compound	symmetry	system	method	work function [eV]
In2TeSe	R-3m, no. 166	(11-20) surface plane, d_slab = 8.5 Å	DFT (PBEsol)	4.3
Ta-Mo compound TaMo	P4/nmm, no. 129	(100) surface plane, d_slab = 8.0 Å	r²SCAN+SOC	3.9